DFT results

At the MPB, on r2SCAN with the gap of G0W0@r2SCAN level, Y4Zr3O12 in P-1 (gap: G0W0, wavelength: 450, height: 90) shows a minimum waveguide pitch (two guides, λ = 450 nm) of 844 nm.

According to MPB, on r2SCAN with the gap of HSE06, MgAl2GeN4 in Pmn21 has a minimum waveguide pitch (two guides, λ = 450 nm) of 745 nm.